According to r²SCAN, an O atom (bonded to 2 Ga and 2 Zn at 1.94 to 2.08 Å) in amorphous InGaZnO4 (cooled at 270 K/ps) (defect-free, quenched sample 7) (remark: such values missed their lab check; a learned potential made the glass) has a C_Q(¹⁷O) of 2.78 MHz and a quadrupolar asymmetry parameter ηQ of 0.44.